First-principles data

Crystal & Space group & System & experimental value & Method & Result \\
\hline
tantalum trichloride & C2/m & - & TaCl3 (phase not stated): formation enthalpy = -540 kJ/mol, or -1.4 eV/atom & BEEF-vdW & enthalpy of formation -1.27 eV/atom \\
diamond cubic Si & Fd-3m & - & electronic permittivity = 11.6 (diamond, 300 K) & r²SCAN & ε∞ 11.5 \\
Tm2CdS4 & Fd-3m & - & a = 11.085 Å (spinel) & HSEsol & length of lattice vector a 11.013 Å \\
rock-salt rubidium chloride & Fm-3m & - & C44 = 4.7 GPa (rock salt, single crystal) & vdW-DF3-opt2 & c33 45.9 GPa; c44 4.6 GPa; c66 4.6 GPa \\
monoclinic silver orthovanadate & - & at the r²SCAN equilibrium geometry & - & B3LYP & calculated smallest direct band-gap energy Eg,dir 2.83 eV \\
UAs2 & P4/nmm & - & - & r2SCAN+rVV10 & cohesive energy per atom 4.92 eV/atom \\
monoclinic cesium dihydrogen phosphate & P2_1/m & - & - & HSEsol & c33 34.4 GPa; c44 11.0 GPa; c66 6.8 GPa \\
bixbyite lanthanum oxide & - & - & a = 11.36 Å (cubic) & LDA & length of lattice vector a 11.195 Å \\